With DFT-PBEsol, we obtain for monoclinic Ga₅InAs₆ (space group Cm, No. 8) a theoretical density of 5.359 g cm⁻³, an average distance from each atom to its closest neighbor of 2.461 angstrom, a unit-cell parameter a of 15.06 angstrom, a b-axis lattice constant of 4.040 angstrom, a c-axis lattice parameter of 9.664 angstrom and an angle between the a and c axes of the conventional cell of 105.8 °.

Calculations on trigonal CSi₂ (space group P3m1, No. 156) with DFT (LDA) yield a calculated electronic band gap of 0.0 eV.

Calculations on trigonal Sn₃Si (space group P3m1, No. 156) (-0.75% [0001] uniaxial strain) with DFT-PBEsol yield a V/N of 31 Å^3/atom.

With DFT-PBE, we obtain for Rb5Cl4I (space group P4/mmm) (at 1.5 GPa) a minimum optical phonon frequency ω_min at the Γ point (imaginary modes negative) of -43.78 cm⁻¹.